Computed values

Rb₂PdF₃Br in Amm2 / PBEsol (remark: doubtful) / mean electron mass: 1.51 electron masses